Pt2Cu [R-3m], (0001) surface, 13.2 Å film | hybrid DFT (HSE06) (remark: doubtful: it includes the strain energy of another functional's geometry) | surface energy γ 1.0 J/m²
Ca3RuFe2O9 [P-3m1] | DFT (r2SCAN) | formation energy per atom -2.2 eV atom⁻¹